| Compound | Space group | System | Theory | Remark | Substitution energy [eV] |
|---|---|---|---|---|---|
| monoclinic Al4Cu3 | C2/m, No. 12 | aluminum-site cadmium (Cd_Al) (next to 5 Al and 7 Cu), 1 out of 20 | PBE | - | 0.68 |
| La2Sb | I4/mmm | Sn substituting for Sb, 1 in 10 | LDA | - | 0.95 |
| orthorhombic silicon carbide | Cmc21, No. 36 | carbon-site phosphorus (P_C) (site 1 of 2), +2% (11-20) epitaxial strain, dopant fraction 1/16 | TPSS | doubtful: it includes the strain energy of another functional's geometry | 2.58 |
| monoclinic ordered In0.375Al0.625P | Cm, No. 8 | phosphorus-site selenium (Se_P) (site 8 of 8), 1 out of 16 | PET-OMat-S (machine-learned potential) | - | -0.06 |
| monoclinic ordered GaP0.8As0.2 | Cm, No. 8 | gallium-site magnesium (Mg_Ga) (site 2 of 5), 1 out of 15 | rSCAN | doubtful: it includes the strain energy of another functional's geometry | 0.65 |
| trigonal Ta2ZrC3 | P-3m1, No. 164 | zirconium-site scandium (Sc_Zr), 1 out of 4 | vdW-DF-cx | doubtful: it includes the strain energy of another functional's geometry | -0.05 |
| monoclinic Sb2SeSTe | P2/m, No. 10 | antimony-site aluminum (Al_Sb) (next to 2 S, 1 Se and 3 Te), 1 out of 16 | LDA | doubtful: it includes the strain energy of another functional's geometry | -1.15 |
| monoclinic Ni3PdSi4 | Pm, No. 6 | nickel-site iron (Fe_Ni) (site 3 of 3), 1 out of 12 | PBEsol | - | 0.07 |
| rhombohedral SnMgSb2 | R3m, No. 160 | tin-site indium (In_Sn), 1 out of 7 | PBEsol | - | -0.01 |
| trigonal Al5GaN6 | P31m, No. 157 | nitrogen-site silicon (Si_N) (site 2 of 3), 1 out of 18 | SevenNet-0+D3(BJ) (machine-learned potential) | - | 7.46 |
| 6H-zinc sulfide | - | zinc-site copper (Cu_Zn) (site 2 of 3), 1 out of 18 | revPBE | doubtful: it includes the strain energy of another functional's geometry | 1.82 |
| rhombohedral HfMnO3 | R3c, No. 161 | manganese-site indium (In_Mn), 1 out of 8 | LDA | - | 1.22 |
| GeSb4Te4 | P-3m1 | Sn substituting for Sb (6-fold site), 1 in 16 | revPBE | doubtful: it includes the strain energy of another functional's geometry | -0.60 |
| CaCuF4 | I4/mcm | S substituting for F, 1 in 16 | PBE | - | 4.70 |
| triclinic MoWTe2SSe | P1, No. 1 | molybdenum-site tantalum (Ta_Mo) (site 2 of 2), 1 out of 4 | r²SCAN+D3(BJ) | - | -0.25 |
| monoclinic ordered TiGe0.5Si1.5 | C2, No. 5 | titanium-site hafnium (Hf_Ti) (next to 3 Ge and 7 Si), 1 out of 12 | r2SCAN | doubtful: it includes the strain energy of another functional's geometry | 0.26 |
| orthorhombic TiZrHf2O8 | Pmm2, No. 25 | oxygen-site fluorine (F_O) (site 2 of 6), 1 out of 16 | PBE | - | 0.67 |
| triclinic GeSi3C | P1, No. 1 | carbon-site sulfur (S_C) (next to 3 Ge and 1 Si), 1 out of 6 | MACE-MPA-0 (machine-learned potential) | doubtful: it relaxed to a cell whose proportions differ from the given one's by over 8% | -0.70 |
| Heusler AlRu2Nb | - | niobium-site tantalum (Ta_Nb), 1 out of 8 | SevenNet-l3i5 (machine-learned potential) | - | -0.39 |
| CaLi2 | I41/amd | La substituting for Ca, 1 in 8 | PBEsol+D3(BJ) | doubtful: it includes the strain energy of another functional's geometry | 0.74 |
| rhombohedral ordered In0.25Ga0.75P | R3m, No. 160 | gallium-site silicon (Si_Ga) (site 3 of 3), +3% (0001) biaxial strain ({111} of the parent cubic lattice), 1 out of 12 replaced | vdW-DF-C09 | doubtful: it includes the strain energy of another functional's geometry | 1.13 |
| rhombohedral ordered Sn0.25Ge0.75 | R3m, No. 160 | germanium-site silicon (Si_Ge) (next to 4 Ge), +0.5% (0001) biaxial strain ({111} of the parent cubic lattice), 1 out of 21 replaced | PET-OMat-S (machine-learned potential) | - | 0.14 |
| cubic SnAgLi2 | F-43m, No. 216 | silver-site magnesium (Mg_Ag), 1 out of 8 | r2SCAN | - | -0.06 |
| orthorhombic Al2Li3Pd3 | Pmm2, No. 25 | palladium-site silver (Ag_Pd) (site 1 of 2), 1 out of 12 | optB86b-vdW | doubtful: it includes the strain energy of another functional's geometry | 0.78 |
| hexagonal Ir3ThB2 | P6/mmm, No. 191 | iridium-site ruthenium (Ru_Ir), 1 out of 18 | PBEsol | - | 0.24 |
| Na2Au | I4/mcm | W substituting for Na, 1 in 16 | LDA | - | 4.22 |
| Ge5SiN8 | I-4 | Al substituting for Ge (site 1 of 2), 1 in 10 | MACE-MPA-0 (machine-learned potential) | - | -1.97 |
| soda niter (sodium nitrate) | - | sodium-site magnesium (Mg_Na), 1 out of 8 | PBEsol | - | -0.10 |
| MgAl | R-3m | Sn substituting for Al, 1 in 16 | MACE-MPA-0 (machine-learned potential) | - | -0.20 |
| monoclinic ordered Sn0.1Si0.4Ge0.5 | Cm, No. 8 | germanium-site phosphorus (P_Ge) (next to 4 Si), 1 out of 15 | PBE | doubtful: it includes the strain energy of another functional's geometry | 0.51 |
| sulvanite Cu3NbSe4 | P-43m | Hf substituting for Nb, 1 in 4 | PBEsol | - | -0.12 |
| rhombohedral ordered W0.5Mo0.5S2 | R3m, No. 160 | molybdenum-site indium (In_Mo), 1 out of 4 | PBE | doubtful: it includes the strain energy of another functional's geometry | 5.54 |